When hexagonal CaIn2P2(0001) [P6_3/mmc, No. 194] (top layer In, then P, from the bulk band edges) is calculated with hybrid DFT (HSE06), the ionization potential is 4.45 eV.

We ran r²SCAN with HSE06 band edges on a F atom occupying a S lattice site (F_S) in argyrodite-type Ag7TaS6 [Pc, No. 7] (2a position (0.94, 0.25, 0.36), optimal growth conditions for forming this defect) and found that its formation energy with Fermi level at valence band top (charge +1) is 0.06 eV and its formation energy with Fermi level at valence band top (charge -1) is 3.14 eV.

When a F atom occupying an O lattice site (F_O) in trigonal MgGeTeO6 [P-31c, No. 163] (atomic chemical potentials pinned by the products of host decomposition) is calculated with r²SCAN with HSE06 band edges, the formation energy with Fermi level at valence band top (charge +1) is -1.39 eV, the formation energy with Fermi level at valence band top (charge 0) is 2.34 eV and the formation energy with Fermi level at valence band top (charge -1) is 6.22 eV.

We ran r²SCAN+U on a random substitutional alloy of BiFe0.125Al0.875O3 [R3c, No. 161] and found that its formation energy is -2.24 eV per atom.